compound	symmetry	case	theory	remark	result	measured
Ba2AuSb(111) slab	No. 225	-	r2SCAN+rVV10	-	ionization potential 3.01 eV	-
ZnSnSb2 (zinc tin antimonide)	No. 160	-	r2SCAN+rVV10	-	density 5.73 g/cm³; cohesive energy 2.74 eV/atom; states at Fermi level 0.082 per eV per atom	ZnSnSb2 (sphalerite, F-43m): density = 5.67 g/cm³
Ni9Sn	P4/mmm	(001) surface	DFT-r2SCAN	-	surface energy 1.75 J/m2	-
Ni3Fe5AlCr3O15N	No. 8	-	r2SCANh	-	band gap by r2SCANh 1.85 eV; excess of the least direct gap over the band gap by r2SCANh 0.50 eV	-
LiMnFeO3	Cm	-	r2SCAN+U	-	largest atomic moment 3.86 μB; magnetisation 0.00 T; lead of parallel spins over the best other order -246.7 meV per magnetic atom	-
W2RuC	No. 187	-	DFT-r2SCAN	-	density 15.76 g/cm³; energy above competing phases 93 meV/atom; cohesive energy 7.47 eV/atom; states at Fermi level 0.44 per eV per atom	-
Ge2O3(TeO3)	P31m	-	DFT-r2SCAN	-	density 6.13 g/cm³; energy above competing phases 113 meV/atom; cohesive energy 4.47 eV/atom	-
Ir4Si3	No. 62	-	DFT-r2SCAN	-	formation energy -0.53 eV/atom	-
CuGaO3	No. 15	-	DFT-r2SCAN	-	volume 10.9 Å³/atom	-
GeV2S5	No. 11	-	r2SCAN+rVV10	-	density 3.59 g/cm³; energy above competing phases 19 meV/atom; cohesive energy 4.58 eV/atom	-
SrCr3O4	No. 223	-	r2SCAN+U	-	density 5.28 g/cm³	-
Gd3Nb4O3	No. 6	-	DFT-r2SCAN	the magnetic order is undecided	magnetic moment 0.38 μB/atom	-